Computed values

* amorphous Al2O3 with a surface F density of 7.2 nm⁻², reaction [C6H6N]H* + Hf(NMe2)4 → [C6H6N]Hf(NMe2)3* + HNMe2 (Hf(NMe2)4 = tetrakis(dimethylamido)hafnium) at a full inhibitor layer of aniline (bound by aniline → aniline*; 0.9 per nm²), 1.11 nm² cell: ωB97M-V//r²SCAN+rVV10 (remark: not checked against measurements; one patch of a glass that a learned potential made; the slab has a lower form) reaction energy before product desorption, relative to the separated reactants -1.73 eV, ΔE_rxn (separated reactants → separated products) -0.71 eV
* bare W(110) surface, reaction MoO2Br2 → MoO2Br* + Br* at a full inhibitor layer of bis(dimethylamino)dimethylsilane (bound by SiMe2(NMe2)2 → SiC4H12N* + C2H6N*; 1.3 per nm²), less one molecule per cell,, 1.48 nm² cell: rev-vdW-DF2//r²SCAN+rVV10 (remark: not checked against measurements; other bonds change too) reaction energy before product desorption, relative to the separated reactants -4.71 eV
* bare Ru(0001) surface, reaction Hf(MeCp)2Me2 → C14H19Hf* + H* (by C-H scission; Hf(MeCp)2Me2 = dimethylbis(methylcyclopentadienyl)hafnium), 1.57 nm² cell: rev-vdW-DF2//r²SCAN+rVV10 (remark: not checked against measurements) reaction energy to the adsorbed products relative to the separated reactants (annealed surface) -2.66 eV
* hydroxylated monoclinic ZrO2(-111), with 4.5 bridging OH per nm², reaction Ru(acac)3 → Ru(acac)2* + acac* (Ru(acac)3 = tris(acetylacetonato)ruthenium), 1.33 nm² cell: HSE06-D3(BJ)//r²SCAN+rVV10 (remark: not checked against measurements) reaction energy before product desorption, relative to the separated reactants -2.24 eV
* clean NiAl(110) surface, reaction MoO2Cl2 → MoOCl2* + O* at a full inhibitor layer of aniline (bound by aniline → C6H6N* + ½ H2; 4.3 per nm²), 0.92 nm² cell: r²SCAN+rVV10 (remark: not checked against measurements; the inhibitors move aside, over an unknown barrier) reaction energy before product desorption, relative to the separated reactants -1.61 eV
* hydroxylated hexagonal La2O3(0001), with 10.0 OH per nm², reaction Ru(tmm)(CO)3 → Ru(tmm)(CO)2* + CO (Ru(tmm)(CO)3 = tricarbonyl(trimethylenemethane)ruthenium), 1.20 nm² cell: rev-vdW-DF2//r²SCAN+rVV10 (remark: not checked against measurements; other bonds change too; the slab has a lower form; the surface has many forms, and lower ones may exist) reaction energy before product desorption, relative to the separated reactants 0.81 eV, ΔE_rxn (separated reactants → separated products) 0.92 eV, energy cost of desorbing the volatile by-product 0.11 eV
* amorphous HfO2 with 6.7 OH per nm², reaction SiMe3(NEt2) → SiMe3* + NEt2* (with one of the surface's OH pulled off it and onto the Si, so that the unit has no bond to the surface; SiMe3(NEt2) = (diethylamino)trimethylsilane), 1.19 nm² cell: ωB97M-V//r²SCAN+rVV10 (remark: not checked against measurements; a product has no bond to the surface, and might desorb; one patch of a glass that a learned potential made) reaction energy before product desorption, relative to the separated reactants -0.56 eV
* OH-terminated α-cristobalite SiO2(101) (single silanols, 4.9 OH/nm²), reaction O-H* + Hf(NEtMe)4 → O-Hf(NEtMe)3* + HNEtMe (Hf(NEtMe)4 = tetrakis(ethylmethylamido)hafnium), 1.63 nm² cell: optB88-vdW//r²SCAN+rVV10 (remark: not checked against measurements) reaction energy before product desorption, relative to the separated reactants -2.76 eV, ΔE_rxn (separated reactants → separated products) -1.88 eV, energy cost of desorbing the volatile by-product 0.88 eV
* clean TiN(100) surface, reaction C7H5O2* → C7H5O* + O* at a full inhibitor layer of benzoic acid (bound by PhCOOH → C7H5O2* + ½ H2; 5.6 per nm²), 1.78 nm² cell: RPBE//r²SCAN+rVV10 (remark: r2SCAN+rVV10 missed its lab check on layers' densities and losses; the products may lie far above their lowest places) ΔE_rxn to the adsorbed products 2.59 eV
* native oxide of Co metal (wurtzite CoO(0001) model, 5.7 bridging OH groups per nm²), reaction MoO2Cl2 → MoO2Cl* + Cl* at a full inhibitor layer of aniline (bound by aniline + OH* → C6H6N* + H2O; 3.6 per nm²), 1.40 nm² cell: rev-vdW-DF2//r²SCAN+rVV10 (remark: not checked against measurements; this method nearly closes the oxide's gap) reaction energy before product desorption, relative to the separated reactants -1.68 eV
* amorphous WO3 with 4.1 OH per nm² (a model of tungsten's native oxide), carrying the product of Ru(PhEt)(Et-chd) → Ru(PhEt)* + Et-chd, reaction Ru(PhEt)* + H2 → RuH(PhEt·H)*, 1.46 nm² cell: optB88-vdW//r²SCAN+rVV10 (remark: not checked against measurements; its electronic state is in doubt; one patch of a glass that a learned potential made; the precursor's own reaction is doubtful) reaction energy before product desorption, relative to the separated reactants 0.14 eV
* amorphous MoO3 with 4.1 OH per nm² (a model of molybdenum's native oxide), carrying the product of MoOCl4 → MoOCl3* + Cl*, reaction MoOCl3* + H2 → MoHOCl2* + HCl, 1.46 nm² cell: r²SCAN+rVV10 (remark: not checked against measurements; one patch of a glass that a learned potential made; the precursor's own reaction is doubtful) reaction energy before product desorption, relative to the separated reactants 0.97 eV, ΔE_rxn (separated reactants → separated products) 0.93 eV
* bare Cu(111) surface, reaction [C4H9S]* + AlH3(NMe3) → H* + [C4H9S]AlH2(NMe3) (AlH3(NMe3) = trihydrido(trimethylamine)aluminium) at a full inhibitor layer of butanethiol (bound by BuSH → C4H9S* + ½ H2; 6.1 per nm²), less one molecule per cell,, 1.48 nm² cell: r²SCAN+rVV10 (remark: not checked against measurements) reaction energy before product desorption, relative to the separated reactants -1.24 eV, ΔE_rxn (separated reactants → separated products) 0.64 eV
* β-Si3N4(0001) with Si-H and NH surface densities of 6.0 and 6.0 nm⁻², reaction Si-H* + RuCp2 → Si-Ru(C5H5)* + CpH (RuCp2 = bis(cyclopentadienyl)ruthenium), 1.50 nm² cell: optB88-vdW//r²SCAN+rVV10 (remark: not checked against measurements) reaction energy before product desorption, relative to the separated reactants 1.24 eV, ΔE_rxn (separated reactants → separated products) 1.76 eV, energy cost of desorbing the volatile by-product 0.53 eV
* bare Pt(111) surface, reaction Ru(acac)3 → C15H20O6Ru* + H* (by C-H scission; Ru(acac)3 = tris(acetylacetonato)ruthenium), 1.67 nm² cell: optB88-vdW//r²SCAN+rVV10 (remark: not checked against measurements; its electronic state is in doubt) reaction energy before product desorption, relative to the separated reactants -2.38 eV
* bare C54-TiSi2(001), reaction Hf(NMe2)4 → C8H23HfN4* + H* (by C-H scission; Hf(NMe2)4 = tetrakis(dimethylamido)hafnium) at a full inhibitor layer of ethanol (bound by EtOH → C2H5O* + H*; 5.1 per nm²), less one molecule per cell,, 1.57 nm² cell: r²SCAN+rVV10 (remark: not checked against measurements; a product has no bond to the surface, and might desorb; the inhibitors move aside, over an unknown barrier; the slab has a lower form) reaction energy before product desorption, relative to the separated reactants 0.93 eV